According to vdW-DF-cx, GaB$_3$N$_2$P$_2$ (No. 44) has a mean electron effective mass of 0.58 electron masses. According to HSE12s, CdAg$_2$GeSe$_2$Te$_2$ (No. 42) has a mean electron effective mass of 0.09 electron masses. At the GGA-PBEsol level, Al$_6$P$_3$As$_2$Sb (No. 156) (remark: doubtful: the gap is so narrow that the bands may be inverted) shows a mean electron effective mass of 0.37 electron masses. According to LDA, K$_4$H$_2$SeSI$_2$ (No. 6) has a mean electron effective mass of 0.33 electron masses. According to HLE16, Pb$_3$BaO$_4$ (No. 107) has a mean electron effective mass of 2.00 electron masses. According to AM05, Zn$_7$BeS$_5$Se$_3$ (No. 156) has a mean electron effective mass of 0.16 electron masses. According to r²SCAN, ThLi$_2$Rb$_2$O$_4$ (No. 12) has a mean electron effective mass of 0.49 electron masses. At the TASK level, AlZn$_2$PN$_4$ (No. 82) shows a mean electron effective mass of 0.41 electron masses. At the r²SCAN level, Ca$_2$Ba$_2$P$_2$O (No. 139) shows a mean electron effective mass of 0.26 electron masses. According to TASK, FrNa2AsSe4 (I-42m) has a mean electron effective mass of 1.02 electron masses. According to GGA-PBEsol, Cs$_6$B$_2$SO$_5$ (No. 6) has a mean electron effective mass of 0.67 electron masses. According to LDA, ordered In$_{0.4}$Ga$_{0.4}$Al$_{0.2}$N (No. 160) has a mean electron effective mass of 0.10 electron masses. According to mTASK, TiAu$_2$BaTe$_4$ (No. 23) (remark: doubtful) has a mean electron effective mass of 1.19 electron masses. According to r2SCAN+D3(BJ), ordered In$_{0.25}$Ga$_{0.75}$Te$_{0.75}$S$_{0.25}$ (No. 156) has a mean electron effective mass of 0.30 electron masses. According to r²SCAN, NaLi4NBr2 (R-3m) has a mean electron effective mass of 0.34 electron masses. According to GGA-PBEsol, AlNaS$_2$ (No. 160) has a mean electron effective mass of 0.45 electron masses.